Computed values

compound	case	functional	remark	quadrupole coupling C_Q of ¹⁷O [MHz]
amorphous InGaZnO4 of low density (5.53 g/cm³)	O atom (bonded to 1 In, 1 Ga and 2 Zn; 3.26 Å from the defect) at an O vacancy holding one H (charge +1; as H on metal; the missing O was bonded to 1 In and 2 Zn; nearest metals Zn at 1.5 Å, Zn at 1.6 Å, In at 2.5 Å, Ga at 2.9 Å and Zn at 3.4 Å)	LAK on r2SCAN geometries	such values missed their lab check; a learned potential made the glass	-3.08